Calculations on Cd2Si2PSbAs2 (space group C2) with r2SCAN+SOC yield a hole effective mass (harmonic mean over directions) of 0.153 m₀ and a formation energy referenced to the C2 phases of Cd2Si2PAs3 and Cd2Si2PSb3 of 9.236 meV atom⁻¹.

Calculations on BaIn2S2Se2 (space group Cccm) with DFT-r2SCAN yield a hole effective mass (harmonic mean over directions) of 0.725 m₀.

With DFT-PBEsol, we obtain for KGaSnSeS3 (space group P1) a hole effective mass (harmonic mean over directions) of 0.981 m₀, a Hill-averaged shear modulus GH of 9.41 GPa, an aggregate Young's modulus Y (VRH) of 23.71 GPa, a polycrystalline Poisson's ratio ν (Hill average) of 0.260 and an isotropic aggregate VP of 2.927 km/s.

Calculations on RbCaAuS2 (space group Cmme) with DFT-PBEsol yield a hole effective mass (harmonic mean over directions) of 1.213 m₀.

Calculations on RbLiZrF6 (space group P312) with DFT (LDA) (remark: doubtful) yield a hole effective mass (harmonic mean over directions) of 4.891 m₀.

Calculations on CsTlTiF6 (space group P312) with DFT-r2SCAN (remark: doubtful) yield a hole effective mass (harmonic mean over directions) of 5.094 m₀.

With rSCAN, we obtain for BaPdH2 (space group R-3m) a hole effective mass (harmonic mean over directions) of 0.454 m₀.

With DFT-PBEsol, we obtain for NaAg2Cl3 (space group I4/mmm) a hole effective mass (harmonic mean over directions) of 0.701 m₀, a Hill-averaged shear modulus GH of 11.38 GPa, an aggregate Young's modulus Y (VRH) of 31.48 GPa, an elastic stiffness coefficient c11 of 56.84 GPa and an elastic stiffness coefficient c12 of 41.52 GPa.

Calculations on Sn4Se7S (space group Cm) with DFT-r2SCAN yield a hole effective mass (harmonic mean over directions) of 0.535 m₀.

With DFT-r2SCAN, we obtain for ordered In0.2Ga0.8P (space group R3m) a hole effective mass (harmonic mean over directions) of 0.288 m₀.

With DFT-PBEsol, we obtain for BaSr2CaSe2S2 (space group P2/m) a hole effective mass (harmonic mean over directions) of 0.438 m₀, a Hill-averaged shear modulus GH of 29.84 GPa, an aggregate Young's modulus Y (VRH) of 74.27 GPa, an ω_max(Γ) of the simulation cell of 223.6 cm-1, a formation energy referenced to the P2/m phases of BaSr2CaSe4 and BaSr2CaS4 of 23.20 meV atom⁻¹ and a polycrystalline Poisson's ratio ν (Hill average) of 0.244.

With WC, we obtain for Ba2SrCaO8 (space group Immm) (remark: doubtful) a hole effective mass (harmonic mean over directions) of 2.653 m₀.

With r2SCAN+D3(BJ)-ATM, we obtain for BaCaLa2O5 (space group Immm) (remark: doubtful) a hole effective mass (harmonic mean over directions) of 1.004 m₀.

With WC, we obtain for SnTl2Se2O8 (space group R-3m) a hole effective mass (harmonic mean over directions) of 3.003 m₀.

With HLE17, we obtain for NaIrTe2 (space group P-3m1) a hole effective mass (harmonic mean over directions) of 0.685 m₀.

Calculations on LiIBr2 (space group R-3m) with DFT-PBEsol yield a hole effective mass (harmonic mean over directions) of 0.985 m₀, an elastic stiffness coefficient c11 of 21.53 GPa, an elastic stiffness coefficient c12 of 8.49 GPa, an elastic stiffness coefficient c13 of 12.29 GPa and an elastic stiffness coefficient c33 of 94.95 GPa.